Computed values

Formula, Theory, Volume per atom [Å³/atom]
zinc-blende AlP, AM05, 20.6